Calculated properties

According to TPSS, a GaSb(110) slab (17.6 Å thin film) (remark: doubtful: it includes the strain energy of another functional's geometry) has a surface energy γ of 0.4 J/m2.
At the RPBE level, an orthorhombic Sn2GeSiO8(100) slab in #35 (9.6 Å thin film) shows a surface energy γ of 0.8 J/m2.
At the PBEsol level, the (110) surface of β-MoGe2 in I4/mmm (4.7 Å film) (remark: doubtful: it includes the strain energy of another functional's geometry) shows a surface energy γ of 1.9 J/m2.
At the PBEsol level, a rhombohedral WMo3(0001) slab in #166 (5.4 Å thin film) shows a surface energy γ of 3.5 J/m2.
According to PET-MAD-S 1.6+D3(BJ) (machine-learned potential), a monoclinic GeSi2N4(010) slab in #11 (4.4 Å thin film) has a surface energy γ of 3.0 J/m2.
At the PET-OMat-S (machine-learned potential) level, a tetragonal MnCoAl2(110) slab in #123 (7.9 Å thin film) shows a surface energy γ of 1.9 J/m2.
At the SevenNet-l3i5 (machine-learned potential) level, a monoclinic Pd2Ni3(001) slab in #12 (16.4 Å thin film) shows a surface energy γ of 2.0 J/m2.
According to PBEsol, the (11-20) surface of Ge4Si3C in R3m (3.7 Å film) has a surface energy γ of 0.6 J/m2.
At the LDA level, a trigonal GaAlN2(11-20) slab in #156 (4.8 Å thin film) (remark: doubtful: it includes the strain energy of another functional's geometry) shows a surface energy γ of 2.3 J/m2.
At the LDA level, a rhombohedral CdHgSSe(11-20) slab in #160 (4.2 Å thin film) shows a surface energy γ of 0.3 J/m2.
At the PBEsol level, a monoclinic InPb(010) slab in #12 (6.9 Å thin film) shows a surface energy γ of 0.4 J/m2.
According to PET-OMAD-S (machine-learned potential), an orthorhombic PdSn4(001) slab in #68 (6.4 Å thin film) has a surface energy γ of 0.7 J/m2.
At the PW91 level, a MoPt2-type VNi2(010) slab (5.3 Å thin film) (remark: doubtful: it includes the strain energy of another functional's geometry) shows a surface energy γ of 3.1 J/m2.
According to PBEsol, a rhombohedral SrZrBi2(11-20) slab in #166 (6.5 Å thin film) has a surface energy γ of 0.8 J/m2.
At the PW91 level, a cubic NiAs2(111) slab in #225 (13.4 Å thin film) (remark: doubtful: it includes the strain energy of another functional's geometry) shows a surface energy γ of 0.6 J/m2.
According to r2SCAN, an orthorhombic WMoSi4(110) slab in #67 (5.9 Å thin film) (remark: doubtful: it includes the strain energy of another functional's geometry) has a surface energy γ of 2.6 J/m2.
According to r2SCAN, an orthorhombic MgZnO2(010) slab in #26 (22.4 Å thin film) has a surface energy γ of 1.4 J/m2.
At the PET-MAD-S 1.6 (machine-learned potential) level, a trigonal PtCuSn2(10-10) slab in #164 (7.0 Å thin film) shows a surface energy γ of 1.0 J/m2.
At the WC level, the (111) surface of Pd in Fm-3m (13.4 Å film) (remark: doubtful: it includes the strain energy of another functional's geometry) shows a surface energy γ of 1.6 J/m2. In the lab, Pd (fcc, Fm-3m) shows a mean surface energy of 2.1 J/m².
According to PBEsol, the (10-10) surface of hcp Y in P63/mmc (15.6 Å film) has a surface energy γ of 1.1 J/m2.
According to PBEsol, a cubic CsO4Cl(001) slab in #216 (8.1 Å thin film) has a surface energy γ of 0.1 J/m2.
According to r2SCAN, a tetragonal MnFePtNi(110) slab in #99 (7.6 Å thin film) (remark: doubtful: it includes the strain energy of another functional's geometry) has a surface energy γ of 2.0 J/m2.
According to PBE, the (0001) surface of MoSn2 in P6222 (4.9 Å film) (remark: doubtful: it includes the strain energy of another functional's geometry) has a surface energy γ of 0.9 J/m2.
According to MACE-MPA-0+D3(BJ) (machine-learned potential), the (010) surface of AlTaO4 in Pbcn (11.4 Å film) has a surface energy γ of 1.4 J/m2.
At the PBEsol level, a rhombohedral AlCu(10-10) slab in #166 (4.8 Å thin film) (remark: doubtful: it includes the strain energy of another functional's geometry) shows a surface energy γ of 1.4 J/m2.
According to PET-MAD-S 1.6 (machine-learned potential), a trigonal CdZn2SeTe2(11-20) slab in #156 (6.4 Å thin film) has a surface energy γ of 0.3 J/m2.
According to r2SCAN, the (100) surface of ZrGeTe in P4/nmm (5.8 Å film) has a surface energy γ of 1.3 J/m2.
According to PET-OMat-S (machine-learned potential), an orthorhombic Na3Ag2Cl5(010) slab in #71 (5.5 Å thin film) has a surface energy γ of 0.1 J/m2.
At the MACE-MPA-0 (machine-learned potential) level, a cubic Ni2CuZn(110) slab in #225 (8.1 Å thin film) shows a surface energy γ of 1.5 J/m2.
At the PBE level, a wurtzite ZnS(10-10) slab in #186 (6.7 Å thin film) shows a surface energy γ of 0.4 J/m2.
At the PET-OMat-S (machine-learned potential) level, a MnP-type PdSi(100) slab (5.6 Å thin film) shows a surface energy γ of 1.3 J/m2.
At the PBE level, the (001) surface of FeB-type TiSi in Pnma (5.0 Å film) (remark: doubtful: it includes the strain energy of another functional's geometry) shows a surface energy γ of 2.5 J/m2.